Hf4NbN5 (I4/m)
functional: DFT (r2SCAN)
absorption of a small sphere in water (400 to 700 nm): 32 μm²/μm³
absorption of a small sphere in water (700 to 1350 nm): 1.7 μm²/μm³